Simulation summary

With rev-vdW-DF2, we obtain for an ordered monolayer of the phosphonic acid C12H27O3P (R-PO(OH)2 → RPO3H* + H*, R = dodecyl, H* on a surface anion) on bare β-Ga2O3(010) (remark: not checked against measurements; the uncoated surface has a lower, rebuilt form; a small difference, which magnifies errors; at one density or more, protons moved, so the layer isn't quite the equation's product; at one density or more, includes a rearrangement of the surface) a differential reaction energy per molecule from 1.46 to 2.91 molecules/nm² (negative = favorable) of -4.3 eV and a differential reaction energy per molecule from 2.91 to 4.37 molecules/nm² (negative = favorable) of -3.1 eV.

Calculations on Si(CH$_3$)$_2$(CHCH$_2$)(ads) → Si(CH$_3$)$_2$(ads) + CH$_2$CH(ads) on η2-phase CuAl(001), Al/Cu-terminated, Miller indices referred to axes b < c < a with optB88-vdW//rev-vdW-DF2 (remark: not checked against measurements) yield a reaction energy for separately adsorbed reactants and products of 0.70 eV.

With PBEsol, we obtain for the band of the Hf-O stretch of OH bonded to Hf (one mode per cell) at the reacting site after the step (O)2HfCl2* + H2O → (O)2HfCl(OH)* + HCl (earlier: HfCl4 binds at O-H and loses Cl as HCl, then the grafted group loses Cl as HCl to another O-H) on amorphous SiO2 with 4.1 OH per nm² (1.5 nm² cell) (remark: one small patch, and a learned potential made the glass; the product may have lower forms) a mean bond distance of the stretching bonds of 1.900 Å.

Calculations on the elementary step AlH(CH$_3$)$_2$* → Al(CH$_3$)$_2$* + H* on the Al termination of Al$_3$Ta(110) at 7.2 nm⁻² Br precoverage (1.4 nm² surface supercell) with optB88-vdW//rev-vdW-DF2 (remark: the same calculation in rev-vdW-DF2 missed its lab check on clean surfaces' barriers; the layer has a lower arrangement that the search missed; the barrier may be too high, as the path starts above the reactants' lowest state; the saddle has no imaginary mode on a rigid slab; the surface itself rearranges; counts from the reactant's rearranged layer; the top may be too high, as its layer is in a higher form than the reactant's; may include a further rebuilding of the surface; any barrier to entering the layer is left out) yield an apparent activation energy relative to the gas-phase reactant of 0.07 eV.

Calculations on a defect pair of a substitutional N atom and a substitutional Al atom (N$_{\mathrm{Ge}}$–Al$_{\mathrm{Ge}}$) in Ge (net spin moment: 1 μB for charge -1, 0 μB for charge -2) with HISS (remark: one charge is never the lowest (negative U); this method missed its lab check) yield an ε(-/2-) − E$_v$ of 0.74 eV and an E$_c$ − ε(-/2-) of 0.32 eV.

Calculations on MoO$_2$I$_2$* → MoOI$_2$* + O* on Mo(110) already carrying 10.7 × 10¹⁴ H adatoms/cm² (1.12 nm² surface supercell) with harmonic transition-state theory on r2SCAN+rVV10//rev-vdW-DF2 (remark: the same calculation in rev-vdW-DF2 missed its lab check on clean surfaces' barriers; may be too fast, as any rise to the separated fragments isn't counted) yield a log10 γ (reaction probability per gas-phase collision with the surface, no blocking by the layer, 300 °C) of 0.0.

With rev-vdW-DF2, we obtain for the reaction Ti(N(CH3)2)2(NH3)Cl2* → Ti(N(CH3)2)2(NH2)Cl2* + H* on N/Ti-terminated TiN(100) a nitrogen-hydrogen distance in the activated complex (bond being broken) of 1.38 Å, a magnitude of the TS imaginary frequency with the slab atoms held fixed of 1435 cm-1, a transition-state net Bader charge of the adsorbate of -0.72 e and a zero-point energy contribution to the forward activation barrier of -0.13 eV.

With r2SCAN+rVV10, we obtain for the band of the bend of OH bonded to two Hf (the highest in wavenumber of 3 such; 2 modes per cell) at the reacting site before the step O-H* + HfCp2Cl2 → O-Hf(C5H5)2Cl* + HCl on hydroxylated monoclinic HfO2(-111), with 2.3 terminal OH and 2.3 bridging OH per nm² (1.3 nm² cell) (remark: such values missed their lab check in r2SCAN+rVV10; other bonds also changed, which the equation doesn't show) a lowest harmonic frequency in the band of 824 cm-1 and a harmonic wavenumber of the highest mode in the band of 835 cm-1.

With HSE06 on r2SCAN geometries, we obtain for an O atom (bonded to 4 Zn; 3.06 Å from the defect) at an O vacancy holding two H (charge +2; as one H on metal and a hydroxyl; the missing O was bonded to 1 Ga and 3 Zn; nearest metals Zn at 1.9 Å, Zn at 2.0 Å, Zn at 2.3 Å, Ga at 3.1 Å and Zn at 3.4 Å) in a-InGaZnO (In:Ga:Zn = 2:1:3) (remark: such values missed their lab check; a learned potential made the glass) a C_Q (e²qQ/h) of ¹⁷O of -2.55 MHz.

With HISS + transition-state theory with a kT/h prefactor, we obtain for an O vacancy close to the SiO$_2$/GaN interface for the two polar orientations of GaN (1.1 Å into the amorphous SiO2 from interface 2, the N face, (000-1), of GaN against SiO2, total charge 0, reaction: Si-Si + a free H atom → Si• + H-Si, or a bridge of H) (remark: one path at one site in one model; not checked against measurements) a log10(k$_{forward}$ [s⁻¹]), ZPE included, at 125 °C of -0.8, a log10(k$_{forward}$ [s⁻¹]), ZPE included, at 400 °C of 5.1, a log10 of the ZPE-corrected reverse rate constant in s⁻¹ at 125 °C of -11.8 and a log10 of the ZPE-corrected reverse rate constant in s⁻¹ at 400 °C of -1.5.

Calculations on an O atom (bonded to 2 Si at 1.64 Å with an angle of 136°; 4.6 Å from the defect's centre; 4.1 Å into the amorphous SiO2 from the other interface) at an O vacancy (charge 0; 6.2 Å into the amorphous SiO2 from the interface) in a stack of monoclinic HfO2(001) on amorphous SiO2 with HSE06 (remark: one small model of the interface) yield an IAO-derived net atomic charge q(O) in the ground state of -0.92 e.

With HSE06, we obtain for near-interface In_Si in an a-SiO$_2$/a-InGaZnO$_4$ stack (z = 0.9 Å into a-SiO$_2$ (z = 0 at interface 2), bonding neighbors: 4 O) (remark: one site in one model) a net spin moment, q = 0 of 1 μ_B, a d$_{min}$ of the In atom (bond to O, q = 0) of 2.020 Å, an intrinsic atomic orbital charge, In atom, q = 0 of 1.35 e and a highest Hirshfeld atomic spin density, on O, q = 0 of 0.85 μ_B.

With ωB97X-D3(BJ), we obtain for the gas-phase silylation Ir(cod)Cp + SiH4 → Ir(SiH3)(cod) + CpH (cod: 1,5-cyclooctadiene) a reaction entropy ΔS$_r$ (298 K, 1 bar) of 52.0 J/(mol K) and a change in zero-point energy on reaction of 2.0 kJ/mol.

With ωB97M-V/SMD//B3LYP-D4, we obtain for the aqueous cleavage of the Si-Si bond of SiH(OSiH3)2-SiH3 (a cluster model of silicon's native oxide) by HF2⁻ with NH4⁺ (associative mechanism, 3 additional explicit waters, preformed etchant complex at 1 mol/L) (remark: this method missed its lab check; the change with temperature is unreliable; B3LYP-D4 and ωB97M-V disagree, so the saddle may be misplaced) a ΔG‡ at 80 °C (maximum rise in G from the reactants or any prior minimum) of 83.4 kJ/mol and a log10 of the Eyring rate constant per bond (s⁻¹) at 80 °C and 1 M preassociated etchant of 0.5.

Calculations on interstitial-type O defect near the boundary of non-crystalline Al$_2$O$_3$ on non-crystalline InGaZnO$_4$ (3.0 Å into the amorphous InGaZnO4 from interface 2, bonded to 1 In + 1 O + 1 Zn at charge 0, bonded to 1 Al + 2 In + 1 Zn at charge -2, Fermi level at the VBM of amorphous InGaZnO4, against O2 molecules) with HSE06 (remark: one site in one model; includes a wider rearrangement of the stack; not converged with the cell's size; its depth differs with its charge; not checked against measurements) yield an E$_{form}$(q = -2) of 4.00 eV.

With r2SCAN molecular dynamics, we obtain for the recoil ejection of NH3 from the surface of β-Si$_3$N$_4$ (0001) face with 6.0 NH$_2$ and 6.0 NH per nm², with HF then added at 1.3 per nm² (outward-normal kick to the whole NH$_3$, not covalently bound, N 0.64 Å below the topmost atom, 1.50 nm² surface cell at 0 K) (remark: not checked against measurements; may be off, as the trajectory didn't conserve energy well; the threshold for a recoil of one of its atoms alone could be quite different) a critical recoil energy of 0.433 eV and a recoil threshold in units of the frozen-atom removal energy of 0.99.